We ran SevenNet-0 (machine-learned potential) on AlGa₂P₃ (space group #9) (+2.25% uniaxial strain along [001]) and found that its ΔE vs. the undeformed cell is 2.761 meV atom⁻¹ and its stress along the uniaxial loading direction (positive for tension) is 1.943 GPa.
When a 2D sheet of HfS₃ (hafnium trisulfide) is calculated with HSE, the ionization potential (IP) is 6.5 eV.